Within PBEsol, a (100) film of Ta4Co5 (about 12 Å thick ({110} on the underlying cubic axes), with Rh for the outermost Co) is found to have a computed band gap of 0.00 eV.

Within r2SCAN, trigonal CdHgSSe (space group P3m1) is found to have a computed band gap of 0.23 eV.

A (100) slab of monoclinic Rb₅H₃Cl₂ (space group C2/m) (12.5 Å slab) was studied in r2SCAN+D3(BJ)-ATM+SOC, where its computed band gap equals 2.85 eV.

Within HSE06, RbKBi2O4 (space group C2) is found to have a computed band gap of 3.05 eV.